Crystal & Case & Functional & Remark & Result \\
\hline
CuAu-ordered Ga0.5Al0.5As & hafnium on the aluminum site (Hf_Al), alloy with ordered site occupancies & r2SCAN meta-GGA & - & unpaired electrons (charge +1) 0.0; unpaired electrons (charge 0) 1; local moment on the Hf atom (charge 0, in its PAW sphere) 0.43 μB \\
interface between Ti-terminated rocksalt TiN(111) and fcc Cu(111) & stacking from bottom to top, 9:13 coincidence cell, strain ≤ 0.8%, close-packed rows rotated by 14° from one crystal to the next & r2SCAN meta-GGA & an idealized interface & net Bader charge per area of the lower TiN 6.2 e/nm²; net Bader charge per area of the upper Cu -6.2 e/nm² \\